First-principles data

According to rev-vdW-DF2, Cu4 cluster adsorbed on clean GaN(10-10) (minimum-energy configuration found, non-reacted with the surface) (remark: the same calculation in r2SCAN+rVV10 missed its lab check; the flat form isn't level) has an energy released per atom when isolated adatoms aggregate into the cluster (positive if exothermic) of 0.56 eV, an energy required to detach a single atom from the cluster onto the bare surface as an isolated adatom of 0.67 eV, a formation energy per metal atom (reference: bulk metal) of 0.84 eV, an E_bind per atom, free-atom reference (positive = stable) of 2.76 eV and a fragmentation energy into adsorbed clusters of 2 and 2 atoms of 0.68 eV. At the transition-state theory on ωB97M-V//r2SCAN+rVV10 level, Mo(CO)6 adsorbed on a full inhibitor layer of benzenethiol (bound by PhSH + OH* → C6H5S* + H2O; 2.7 per nm²), less one molecule per cell, on a-Al2O3 (7.2 OH/nm²) (lateral cell area: 1.11 nm²) (remark: not checked against measurements; a better pose may have been missed; one patch of a glass that a learned potential made; the slab has a lower form; with estimated vibrations) shows an activation energy of non-dissociative desorption at 250 °C (Arrhenius) of 0.67 eV, a common logarithm of k_des in s⁻¹ for the molecularly adsorbed species leaving intact at 150 °C of 9.5, a common logarithm of k_des in s⁻¹ for the molecularly adsorbed species leaving intact at 250 °C of 11.1 and a common logarithm of k_des in s⁻¹ for the molecularly adsorbed species leaving intact at 350 °C of 12.1. At the r2SCAN-D4//rev-vdW-DF2 level, the solid phase of ZrBr4 (molecular crystal, space group Pa-3, 8 formula units per primitive cell, hypothetical packing copied from the Ti analogue) (remark: the same calculation in rev-vdW-DF2 missed its lab check on differences between like compounds; melting and decomposition are ignored; may be wrong, to judge by measurements; the real compound may be bridged, and far less volatile) shows a common logarithm of the equilibrium vapor pressure in Pa at -50 °C of 2.2, a common logarithm of the equilibrium vapor pressure in Pa at 0 °C of 4.2, a common logarithm of the equilibrium vapor pressure in Pa at 25 °C of 5.0, a common logarithm of the equilibrium vapor pressure in Pa at 50 °C of 5.7 and a T_subl at p_sat = 1 Torr of 223 K. According to scalar-relativistic r2SCAN, a pair of neutral Ge and Zr atoms in vacuum (energetically lowest electronic state obtained) has an energy of the next electron configuration found above the lowest at 1.1 Å separation of 0.72 eV, an energy of the next electron configuration found above the lowest at 1.2 Å separation of 0.18 eV, an energy of the next electron configuration found above the lowest at 1.3 Å separation of 0.22 eV, an energy of the next electron configuration found above the lowest at 1.4 Å separation of 0.20 eV, an energy of the next electron configuration found above the lowest at 1.5 Å separation of 0.13 eV and an energy of the next electron configuration found above the lowest at 1.6 Å separation of 0.06 eV. According to HSE06 on r2SCAN geometries, heavily Si-doped ZnO (P6₃mc) at a doping level of 8.8×10²⁰ cm⁻³ (2.08% of Zn replaced) (periodically repeated neutral dopants, lattice constants fixed at the undoped r2SCAN values, no SOC) (remark: not checked against measurements) has an E_F relative to the CB edge of 1.490 eV. According to ωB97M-V without VV10//ωB97X-D3(BJ), gaseous GaCl3(PMe3) (name: trichloro(trimethylphosphine)gallium) has a molecular dipole moment of 8.21 D. According to HSE06-D3(BJ)//r2SCAN+rVV10, the reaction Hf* + 4 F* + 3 Hacac(g) → Hf vacancy + HfF(acac)3(g) + 3 HF(g) at a top Hf atom (originally bonded to already come out onto the surface, 6.3 Å from its site, and has 6 F) on fluorinated m-HfO2(-111) with 18.3 F/nm² (surface: rebuilt, cell area: 1.31 nm²) (remark: r2SCAN+rVV10 missed its lab check on which materials etch; the surface has many rebuilt forms, and lower ones may exist; the surface is metastable, as it has a lower form) has a net reaction energy per atom removed of 2.40 eV. At the HSE06 level, N on O's site with added H near the interface of amorphous Al2O3 on bixbyite In2O3(001) (2.5 Å into the bixbyite In2O3 from interface 1) (remark: one site in one model; the passivant doesn't stay bonded at the defect; its depth differs with its charge; not checked against measurements) shows a ΔE_pass (vs. molecular H2, E_F at bixbyite In2O3 midgap, negative if exothermic) of -1.20 eV. At the r2SCAN+rVV10//rev-vdW-DF2 level, AlHCp adsorbed on Al-terminated RuAl(100) (remark: the same calculation in rev-vdW-DF2 missed its lab check) shows a formation energy E_f with respect to solid aluminum and gaseous CH4 and H2 of 5.74 eV. According to rev-vdW-DF2, CH3N(CH2)CHCHN(CH3)CH3 adsorption on Ni-terminated δ-Ni2Si(100), axes ordered b < a < c (remark: this method missed its lab check) has a formation energy w.r.t. CH4(g) + NH3(g) + H2(g) of 4.80 eV. According to PBEsol ΔSCF on HSE06 geometries, an In atom (bonded to 6 O at 2.06 to 2.42 Å; 0.1 Å into the amorphous InGaZnO4 from the interface) in a stack of amorphous SiO2 on amorphous InGaZnO4 (model 2) (remark: atoms' shifts narrowly missed their lab check; one small model of the interface) has a ΔE_B(In 3d) referenced to the average line position inside the a-InGaZnO4 layer of -0.13 eV, an initial-state component of the indium 3d chemical shift from the mean peak position inside the amorphous InGaZnO4 of -0.36 eV and a core-hole screening contribution to the In 3d shift with respect to the average line in the interior of the amorphous InGaZnO4 of 0.23 eV. According to PBEsol + Boltzmann transport, hcp-Ru(10-11) slab with one N atom adsorbed per supercell (cleavage plane chosen to leave the surface layer 0.34 Å above the adjacent layer, periodic surface cell of 105 Å²) (remark: the same calculation in r2SCAN missed its lab check) has a degree of diffuse electron scattering, 1 - p (0 when purely specular) of 0.676, a (ρ_film − ρ_0)·t/2 for a thick film with two identical surfaces, averaged over current directions of 6.12 μΩ cm nm, a (ρ − ρ_bulk)·d per surface of a thick film, current parallel to [1-210] of 5.65 μΩ cm nm, a (ρ − ρ_bulk)·d per surface of a thick film, current parallel to [10-1-2] of 6.59 μΩ cm nm, a σ_d (diffuse scattering, per defect) of 16.5 Å² and an increase in ρt over the clean surface, normalized to 1 defect per nm² of 1.50 μΩ cm nm. According to transition-state theory on r2SCAN+rVV10, an isolated Co adatom on Ta(110) under 3% biaxial tensile strain (remark: not checked against measurements; functionals disagree on its spin) has a rate constant k_hop(25 °C) per path, easiest direction of 1400 s⁻¹, a rate constant k_hop(100 °C) per path, easiest direction of 110000 s⁻¹, a rate constant k_hop(250 °C) per path, easiest direction of 1.5e+07 s⁻¹ and a rate constant k_hop(400 °C) per path, easiest direction of 2.2e+08 s⁻¹. At the LDA on r2SCAN+rVV10 geometries level, a (110) slab in vacuum with 10 cation layers cleaved from bulk rock-salt MgO (space group Fm-3m) (2×2 in-plane cell, uptake of 2 NH3 per face per 50 Å²) (remark: not checked against measurements; sensitive to the arrangement of H) shows an abs(E_vac(top face) − E_vac(bottom face)) of 0.01 eV. At the HSE06 on r2SCAN geometries level, an O atom (bonded to 3 In and 1 Zn; 3.82 Å from the defect) at an O vacancy holding one H (charge +1; as H on metal; the missing O was bonded to 2 In, 1 Ga and 1 Zn; nearest metals Ga at 2.0 Å, In at 2.3 Å, In at 2.5 Å, Zn at 2.5 Å and In at 3.4 Å) in amorphous phase of In-Ga-Zn-O with 5:1:3 cation stoichiometry (remark: such values missed their lab check; a learned potential made the glass) shows a NQCC C_Q for ¹⁷O of 3.96 MHz. According to r2SCAN+rVV10, the reaction [C2H3O2]* + Hf(OtBu)4 → OtBu* + [C2H3O2]Hf(OtBu)3 (Hf(OtBu)4 = tetrakis(tert-butoxo)hafnium) at a full inhibitor layer of acetic acid (bound by AcOH + OH* → C2H3O2* + H2O; 3.4 per nm²), less one molecule per cell, on amorphous SiO2 with 4.1 OH per nm² (1.45 nm² cell) (remark: not checked against measurements; one patch of a glass that a learned potential made; the slab has a lower form) has a transition-state energy referenced to the reactants at infinite separation of -0.27 eV, an E_a from the adsorbed state of 0.86 eV, a ΔE_rxn (separated reactants → adsorbed products) of -0.49 eV and an overall reaction energy, separated reactants to separated products of -0.57 eV.